N12-SX run on Sc3In2GaN6 (space group Amm2), neutral Sc vacancy (site 3 of 3), 24-atom cell (remark: doubtful) finished: net magnetic moment of the simulation cell (spin only) = 3 μB, maximum local spin moment = 0.509 μB
MS-PBEl run on TiPd (space group P21/m), (010) surface, 11.3 Å film finished: work function φ = 4.06 eV
HSE06 hybrid DFT run on SnGe₅ (space group P6₃mc), neutral Li interstitial (Liᵢ), 48-atom supercell finished: calculated energy gap between occupied and unoccupied states = 0.000 eV
optPBE-vdW run on AcOCl (space group P4/nmm), (100) surface, 8.4 Å film finished: CBM depth below vacuum = 2.07 eV
HISS+SOC run on AlGa₃N₂As₂ (010) surface (space group Cm), slab thickness = 3.5 Å (remark: doubtful: this k-mesh is coarse for a metal) finished: CBM depth below vacuum = 2.81 eV
HISS run on 4H(a)-TaSe₂, substitutional As impurity at the Se site (As_Se) (site 3 of 4), 1 out of 24 finished: density of electronic states g(E) within roughly 0.4 eV on either side of the Fermi level = 0.525 states/eV per atom
r2SCAN meta-GGA run on In₆NP₂As₃ (space group P1), neutral P vacancy defect (Vac_P) (site 2 of 2), 24-atom supercell, referenced to the pure elements finished: formation energy = 2.36 eV
MGGAC run on Mg₂B (112̄0) surface (space group P3̄m1), slab thickness = 7.8 Å (remark: doubtful) finished: density of electronic states g(E) within roughly 0.2 eV on either side of the Fermi level = 0.268 states/eV per atom
HSE06 hybrid DFT run on CaYPd4Ga2 (space group P-6m2) finished: density of electronic states g(E) within roughly 0.4 eV on either side of the Fermi level = 0.370 states/eV per atom
PET-OMAD-S (machine-learned potential) run on TiWNb₂C₄ (space group R3m) finished: ΔEf = -0.54 eV atom⁻¹
optPBE-vdW run on wolframite-type MoNiO₄, substitutional Rh impurity at the Mo site (Rh_Mo), 1 out of 8 (remark: not the ground state; doubtful: it includes the strain energy of another functional's geometry) finished: energy of substitution = 5.86 eV
mBEEF run on Ga₂Ni₂Ca (100) surface (space group P4/nmm), slab thickness = 4.1 Å (remark: doubtful) finished: density of electronic states g(E) within roughly 0.2 eV on either side of the Fermi level = 0.379 states/eV per atom
rVV10 run on TaB₂ (100) surface (space group I4₁/amd), slab thickness = 9.5 Å (remark: doubtful: it includes the strain energy of another functional's geometry) finished: specific surface energy = 2.54 J/m^2
HSE06 hybrid DFT run on Pt₂Mg₅Ba (010) surface (space group Immm), slab thickness = 8.2 Å (remark: doubtful: it includes the strain energy of another functional's geometry) finished: specific surface energy = 0.72 J/m^2
r2SCAN meta-GGA run on Al₂CrTa₃C₂ (space group P3m1), neutral antisite Al on the Ta sublattice (Al_Ta) (site 3 of 3), 32-atom supercell, referenced to the pure elements finished: formation energy = 1.61 eV
r2SCAN meta-GGA run on InZnY₂ (110) surface (space group P4/mmm), slab thickness = 10.1 Å finished: work function φ = 3.71 eV